Crystal; Space group; Case; Theory; Lowest direct HSE06+G0W0 bandgap [eV]; Excess of the smallest direct quasiparticle bandgap over the fundamental one in one-shot GW from HSE06 [eV]
GaGe2Sb; I-42d; start: HSE06; G0W0 from HSE06; 0.43; 0.00